DFT results

| compound | case | theory | remark | ΔE above the lowest-energy configuration found for the same film [meV per cation] |
|---|---|---|---|---|
| slab model of the tetragonal Hf0.5Zr0.5O2 (110) surface (P42/nmc, free-standing, 6 cation layers) | top and bottom each with 1 replacement(s) of one O by 2 F per 26 Å² cell, alternating atomic layers of Hf and Zr, (hkl) in the 3.6 × 3.6 × 5.2 Å setting | r²SCAN+rVV10 | not checked against measurements; it may have no barrier to the lower form; only metastable | 174 |